Computed values

| formula | space group | case | theory | remark | result |
|---|---|---|---|---|---|
| V2AlC | P63/mmc | magnesium diffusion by exchange with a vacancy, Al-site substitutional–vacancy pair, vacancy also on the Al site | optB86b-vdW on r²SCAN geometries | the same calculation in r2SCAN missed its lab check; diffusion in real samples may be far faster | activation energy of diffusion with equilibrium vacancies, referenced to bulk Al 3.72 eV |
| m-HfO2(-111) surface, modified from bare by replacing O with 2 Cl (0.8 nm⁻²) | - | recoil ejection of HfCl from the surface, outward-normal kick to the whole HfCl group incl. shared ligands, 6 Hf-O and 1 Cl-Hf bonds to the surface, Hf 2.45 Å below the highest atom, 1.31 nm² cell, 0 K | RPBE on r²SCAN geometries | not checked against measurements | unrelaxed removal energy of neutral HfCl (all atoms fixed) 18.88 eV |
| V2N | P-31m | bismuth on the nitrogen site, energetically preferred site among the inequivalent ones | r2SCAN | not checked against measurements | solution energy of Bi relative to bulk Bi and N2 11.00 eV |
| W | Pm-3n | A15 phase, under uniaxial tensile stress along [100] | RPBE | the same calculation in r2SCAN missed its lab check; in r2SCAN an instability sets in before the peak | theoretical tensile strength, taken at the first true-stress peak 44.6 GPa |
| HfSiO4 | I41/amd | nitrogen on the oxygen site, total spin moment of 1 μB in the +4 charge state and 2 μB in the +3 charge state | r2SCAN | it has rearranged away from the named sites; the same atoms are lower as another defect; one charge is never the lowest (negative U); the spin is unsure | offset ΔQ of the potential energy curve minima for charge states +4 and +3 10.04 amu^½ Å; maximum atomic displacement between charge states +4 and +3 1.23 angstrom |
| reaction AlH2(Me-amd)* → AlH(Me-amd)* + H* on Al/Cu-terminated η2-CuAl(001) (axes b < c < a) | - | Me-amd: N,N'-dimethylacetamidinate | harmonic transition-state theory on r²SCAN+rVV10//rev-vdW-DF2 | the same calculation in rev-vdW-DF2 missed its lab check on barriers; the barrier may be too low, as DFT didn't follow the whole path | decadic logarithm of the forward rate coefficient in s⁻¹ at 200 °C 7.7; decadic logarithm of the forward rate coefficient in s⁻¹ at 300 °C 8.6; decadic logarithm of the forward rate coefficient in s⁻¹ at 400 °C 9.3; log10 of the reverse rate constant in s⁻¹ at 300 °C, per site at unit coverages 7.2; log10 of the reactive sticking probability at 300 °C 0.0 |
| *CH3C(O)O + *O → *CH2C(O)O + *OH on Rh(100) | - | - | optB88-vdW//rev-vdW-DF2 | not checked against measurements | ΔE_rxn (species adsorbed separately) 0.01 eV |
| fourth transition state in the aqueous cleavage of the Si-O bond of SiF3-OSi(OH)3 (a cluster model of SiO2) by water | - | 6 further explicit waters, in pure water, associative path; at this point: Si-O breaks | ωB97M-V/SMD//B3LYP-D4 | the vibrations don't confirm a saddle | Wiberg bond index of the Si–O bond to the leaving group 0.12; intrinsic atomic orbital (IAO) charge on the Si center 2.09 e; IAO-derived partial atomic charge on the O being displaced -0.91 e |
| α-GaN | - | pair made of a vacant gallium site and arsenic on the nitrogen site, charge -3, atom: N with 3 Ga at 1.84 to 1.86 Å, 2.2 Å from the defect | PBEsol ΔSCF on r²SCAN geometries | such values missed their lab check | ΔBE(N 1s) vs. defect-free bulk -2.45 eV |
| reaction Mo((CH3)3CN)2(N(CH3)2)2* → Mo((CH3)3CN)2(CH3NCH2)(N(CH3)2)* + H* on Mo(321) precovered with 9.0 NH per nm² | - | slab cell with a surface area of 1.67 nm² | harmonic transition-state theory on r²SCAN+rVV10//rev-vdW-DF2 | the same calculation in rev-vdW-DF2 missed its lab check on clean surfaces' barriers; the layer rearranges into a higher form than its reference, and a lower one may exist; it may split as it lands; the search may have missed a lower arrangement of the layer; may be too fast, as any rise to the separated fragments isn't counted | decadic logarithm of the forward rate coefficient in s⁻¹ at 200 °C 7.3; decadic logarithm of the forward rate coefficient in s⁻¹ at 300 °C 8.6; decadic logarithm of the forward rate coefficient in s⁻¹ at 400 °C 9.5 |
| C–O bond scission in CO* to give C* + O* on the Ir(211) surface precovered with 9.1 CO/nm² | - | slab cell with a surface area of 1.09 nm² | optB88-vdW//rev-vdW-DF2 | the same calculation in rev-vdW-DF2 missed its lab check on clean surfaces' barriers | activation barrier relative to the adsorbed reactant 2.84 eV; reverse activation barrier from the separately adsorbed products 1.05 eV; apparent activation energy relative to the gas-phase reactant 1.25 eV; ETS(covered) − ETS(clean), both relative to the gas phase 1.47 eV |
| WCl5/Ni(111), clean surface | - | adsorbed without dissociation, 1.20/nm² | r²SCAN+rVV10 | - | net atoms-in-molecules (Bader) charge on the adsorbate -0.93 e; ΔΦ 0.57 eV; absolute Hirshfeld spin moment of the adsorbate 1.18 μB |
| Ni(PF3)4 adsorbed on the Al-terminated NiAl(100) surface | - | - | rev-vdW-DF2 | some starts fell apart, so it may be short-lived | Ni–P bond length in the adsorbate 2.10 angstrom; F–P bond length in the adsorbate 1.58 angstrom |
| OH-terminated α-cristobalite SiO2(101) with 4.9 single Si-OH groups per nm² | - | band of the rock of CH3 bonded to O (6 modes per cell) at the reacting site after the step O-H* + Si(nPr)(OMe)3 → O-Si(OMe)3* + C3H8, 1.6 nm² per periodic cell | rev-vdW-DF2 | not checked against measurements; the product may have lower forms | infrared intensity I⊥ (per cell, field perpendicular to the surface plane) 7.0 km/mol |
| monoclinic ZrO2(-111) hydroxylated to 4.5 bridging OH/nm² | - | reaction O-H* + Zr(MeCp)2Me(OMe) → O-Zr(MeCp)2(OMe)* + CH4 (first ligand exchange), A_cell = 1.33 nm² | r²SCAN+rVV10 | - | TS bond length of the new H-C bond 1.47 angstrom; TS bond length of the new Zr-O bond 2.11 angstrom; TS bond length of the scissile O-H bond 1.16 angstrom; TS bond length of the scissile Zr-C bond 2.69 angstrom; lower limit for the imaginary reaction-coordinate frequency of the activated complex 1026 cm-1 |
| pristine AlN (10-10) facet | - | surface Al atom (bonded to 3 N, and to O of the adsorbate; level with the adsorbate-free surface's top heavy atom; Al-N 1.87 to 1.90 Å, Al-adsorbate O 1.88 Å; one of 3 alike) beside intact adsorbed Mo(CO)6, at a coverage of 1.08/nm² | PBEsol ΔSCF on r²SCAN+rVV10 geometries | its lab check passed, but had no case like this; its calibration, in a metal, may not carry over; a bond of the surface opens | Al 2p3/2 core ionization energy (relative to the vacuum level of the surface with no adsorbate, calibrated using one experimental peak) 78.74 eV |